Task: estimate the PBEsol with spin–orbit coupling result for PbCaLi (P-6m2, No. 187).
Answer: temperature coefficient of resistivity at 300 K 0.36 % per K, ρ(77 K) 15 μΩ-cm, electrical resistivity ρ at 300 K of a 8 nm wire oriented along the most favourable of the three axes 110 μΩ-cm, current-weighted average electron MFP ⟨ℓ⟩ at 300 K 5.6 nm, Drude scattering time τ at 300 K 14 fs and κ_e (Wiedemann–Franz, 300 K) 9.6 W/(m K)